Compound	Case	Theory	Remark	Result
additional O atom in a-TaC	mean across supercells, quantum tunneling not included	RPBE + harmonic transition-state theory on rescaled r2SCAN geometries and vibrations	not checked against measurements; the glass itself settled at a site, which makes this unsure; a most stable site has a host atom moved to another place, and a lower one may have been missed; a site's energy may be too low, if the glass itself settled; for H in metallic glasses such barriers are mostly above the measured ones; a learned potential made the glass; may be off by several orders of magnitude	log₁₀ D (D in m²/s) at 25 °C -62.7; log₁₀ D (D in m²/s) at 100 °C -51.4; log₁₀ D (D in m²/s) at 400 °C -31.5
amorphous 3:2:1 indium-gallium-zinc oxide	Ga atom (bonded to 5 O at 1.87 to 2.07 Å), quenched sample no. 3, free of defects	r2SCAN with semicore states	such values missed their lab check; a learned potential made the glass	⁷¹Ga QCC (C_Q) 21.1 MHz
In on Si's site near the interface of amorphous SiO2 on amorphous InGaZnO4 (model 2)	0.3 Å into the amorphous SiO2 from interface 1, at a site bonded to 4 O	HISS	one site in one model; the same calculation in HSE06 missed its lab check	0/-1 CTL referenced to the VBM of amorphous InGaZnO₄ 1.22 eV
bare, distorted (100) surface of cubic TaN	surface Ta atom (bonded to H and 5 N; 0.7 Å below the adsorbate-free surface's top heavy atom; one of 2 alike) beside intact adsorbed SiH2(NHtBu)2, adsorption density 0.65 nm⁻²	PBEsol ΔSCF on r2SCAN+rVV10 geometries	its lab check passed, but had no case like this; the thin slab distorts; the surface is metastable, as it has a lower form; the slab is probably too thin, so it may be 0.4 eV off; its calibration, in a metal, may not carry over	BE(Ta 4f7/2) relative to the Fermi edge with single-line experimental calibration 23.55 eV